Computed values

* monoclinic InGa<sub>2</sub>Al<sub>3</sub>AsP<sub>5</sub> (Cm): DFT-PBEsol m<sub>e</sub>* 0.22 mₑ
* trigonal PtSTe (P3m1): DFT (LDA) (remark: doubtful) near-Fermi-level density of states (DOS, window half-width ≈ 0.4 eV) 0.284 states/eV per atom
* monoclinic Pt<sub>6</sub>NiPdSi<sub>8</sub> (Cm): DFT-PBEsol near-Fermi-level density of states (DOS, window half-width ≈ 0.4 eV) 0.254 states/eV per atom, formation energy referenced to the Pm phases of Pt<sub>3</sub>NiSi<sub>4</sub> and Pt<sub>3</sub>PdSi<sub>4</sub> 2.178 meV/atom
* Te2S (C2): DFT-PBEsol lattice parameter a 7.084 angstrom, b lattice parameter 4.228 angstrom, c 5.470 angstrom